DFT results

Formula, Symmetry, Case, Method, Remark, Result
1L CdCl2 on 1L ZrSe2 in parallel orientation with AbC BcA registry, -, "sites lettered from the bottom, anions in capitals, strained to a common lattice", rev-vdW-DF2, not checked against measurements; sensitive to the choice of valence shells, energy relative to AbC AbC stacking 11.87 meV per unit cell; interlayer spacing between the facing atomic planes 3.104 Å
HfO2, Pca21, "Ta on Hf's site next to Y on Hf's site, charge +1, spin 1/2, about C1 symmetry, nucleus: Ta with 7 O at 1.92 to 2.25 Å, part of the defect, 4.84 Å from the atom with the most spin", HSE, transition-metal guests' couplings missed their lab check; the electron may be partly the host's own; the isotropic part lacks core polarization; in a test radical the isotropic part was over 25% off the all-electron value, axial ¹⁸¹Ta hyperfine coupling b (A∥ = a + 2b) 0.16 MHz
clean GaP(110), -, "etch step (*P)2(*PF)GaF → the surface without it + GaF(g) (GaF leaving; once the site has reacted with 1 F2), 1.25 nm² cell", RPBE//r2SCAN+rVV10, not checked against measurements; it's only for a move to another site, "reaction energy (to the adsorbed products, before desorption) 1.39 eV"
Cl at the (21-31) twin boundary in hcp Ru, -, "substituting for Ru, 3.21 solute atoms per nm²", LAK + Landauer transport, the same calculation in r2SCAN missed its lab check on pure metals' clean boundaries; may not be converged, specific resistance added to the clean boundary's 0.197 fΩ m²; specific resistance 0.975 fΩ m²; mean electron reflection probability 59.6 %; Landauer conductance per area 0.6117 ×10¹⁵ S/m²
W, Im-3m, "randomly distributed substitutional Zn on W sites, 6.0 per 100 lattice sites", GGA-PBEsol, -, density 19.0 g/cm³; volume change from the perfect crystal with as many sites (uncertain by 0.5 points or more) -0.7 %
a-ZrO2 on a-SiO2, -, O atom (bonded to 2 Si at 1.70 to 1.73 Å and 1 Zr at 2.31 Å; 3.8 Å from the defect's centre; 0.2 Å into the amorphous ZrO2 from the interface) at an O vacancy (charge +2; 3.1 Å into the amorphous SiO2 from the interface) in a stack, PBEsol ΔSCF on HSE06 geometries, atoms' shifts narrowly missed their lab check; one small model of the interface, core-level O 1s binding-energy shift (relative to the same atom without the defect) 1.66 eV; initial-state part of the O 1s shift (relative to the same atom without the defect) 1.25 eV; final-state (screening) part of the O 1s shift (relative to the same atom without the defect) 0.41 eV
α-cristobalite SiO2(101) with 4.9 F per nm², -, "ligand transfer F* + HCOOH → HCOO* + HF, which hands HCOO to a top Si atom (originally bonded to 3 O and 1 F), 1.63 nm² cell", rev-vdW-DF2//r2SCAN+rVV10, not checked against measurements, "adsorption energy before reaction (negative if bound) -0.35 eV; reaction energy (from the separated reactants to the separated products) 0.55 eV; reaction energy (from the separated reactants to the adsorbed products, before desorption) 0.13 eV; desorption energy of the gaseous product 0.41 eV"
aqueous cleavage of the Ge-Ge bond of GeH3-GeH3 (a cluster model of germanium) by F⁻ with NH4⁺, -, "3 further explicit waters, etchant at 1 mol/L, its parts already together, direct path with no adduct", r2SCAN-D4/SMD//B3LYP-D4, this method missed its lab check, "Gibbs energy of the reactant complex relative to the separated reactants (25 °C) 29.9 kJ/mol; Gibbs energy of the first intermediate relative to the separated reactants (with the bond broken and a new group on the center, 25 °C) 135.0 kJ/mol; Gibbs energy of the second intermediate relative to the separated reactants (with the bond broken and a new group on the center, 25 °C) 138.4 kJ/mol; Gibbs energy of the third transition state relative to the separated reactants (H transfer, 25 °C) 139.0 kJ/mol; Gibbs energy of the product complex relative to the separated reactants (25 °C) 63.9 kJ/mol"
"Ti_Si in ZrSi2(021) (Si-terminated, top-plane site)", -, axes c < a < b, rev-vdW-DF2, "magnetic, but relaxed without spin", height of Ti above the clean surface's top atoms 0.31 Å; displacement of Ti from the lattice site 0.42 Å; distance from Ti to the nearest Si 2.52 Å; distance from Ti to the nearest Zr 2.91 Å; Bader charge of Ti 0.45 e; largest displacement of a host atom 0.18 Å
(111) face of bare aluminum, -, "ordered monolayer of the sulfonic acid C4H10O3S (R-SO3H → RSO3* + ½ H2, R = butyl), 3.63 molecules per nm², 1 per cell", optB88-vdW on rev-vdW-DF2 geometries, this kind of calculation missed its lab check; such changes were mostly too negative; noisy by about 0.05 eV; a thicker slab binds a little more weakly, change in work function on coating -0.53 eV
a-TiSi2O6, -, "one Xe atom, at one cell's lowest site, centred 3.15 Å from the nearest atom of the undisturbed glass, closest contact Xe to O 3.36 Å", rev-vdW-DF2 on r2SCAN+rVV10 geometries, not checked against measurements; a learned potential made the glass; bonds of the glass change, "solution energy (from the free gas, negative if bound) -0.14 eV"
α-Al2O3, R-3c, "C on the Al site adjacent to F on the O site, charge +3, C1 symmetry, local vibrational mode: the highest of 3", PBEsol at r2SCAN's lattice, "its lab check passed, but had no case like this", harmonic wavenumber 1393 cm-1
"Si3H8* ⟶ SiH3SiH2SiH2* + H* on a 15.8 nm⁻² Si-precovered, Si-terminated PtSi(011) surface (b < a < c)", -, 1.58 nm² cell, RPBE//rev-vdW-DF2, "the search may have missed a lower arrangement of the layer; the reactant is unbound in this method, so this means little", activation barrier from the adsorbed reactant 0.74 eV
amorphous Si3N4 with 4.3 NH2 and 4.3 NH per nm², -, "etch step (*N)SiF3 + HF(g) + HF(g) → *NH + HF(g) + SiF4(g) (HF breaking the last Si-N back bond, with a second HF as the proton's relay; once the site has reacted with 2 HF), at a site where one Si atom starts bonded to F at 1.58, F at 1.58, F at 1.58, N at 1.67 Å, 1.16 nm² cell", r2SCAN+rVV10, "this method missed its lab check on barriers; a higher saddle may lie on the way; its edge-sharing tetrahedra may be unusually reactive; one patch of a glass that a learned potential made; one site of one small amorphous model; the surface is metastable, as it has a lower form", "activation barrier (from the adsorbed state) 1.35 eV; transition-state energy (relative to the separated reactants) -0.41 eV; reverse barrier (from the adsorbed products) 0.83 eV; overall barrier (largest rise from any state to a later one, desorption included) 1.60 eV"
m-ZrO2, -, "Cl on the O site adjacent to N on the O site, charge +3, spin 1/2, on the O site with 3 Zr at a mean 2.09 Å and the O site with 3 Zr at a mean 2.09 Å, about C1 symmetry, nucleus: N with 1 O at 1.37 Å and 2 Zr at 2.15 to 2.26 Å, part of the defect and with the most spin", HSE, -, isotropic ¹⁴N hyperfine coupling a 32.3 MHz; axial ¹⁴N hyperfine coupling b (A∥ = a + 2b) 39.3 MHz; quadrupole coupling eQVzz/h of ¹⁴N -6.76 MHz; field-gradient asymmetry η 0.49; net spin on the atom (in its Voronoi cell) 0.765 electrons; net s spin on the atom (in its PAW sphere) 0.021 electrons
Mo3Si, Pm-3n, "Cr3Si-type structure, in shear on (001) along [010], other stresses relaxed", r²SCAN, -, volume change (at 1.4% shear strain) 0.0 %; volume change (at 3.5% shear strain) 0.0 %; volume change (at 7% shear strain) 0.2 %; volume change (at 10.5% shear strain) 0.4 %; volume change (at 14% shear strain) 0.8 %; volume change (at 17.5% shear strain) 1.2 %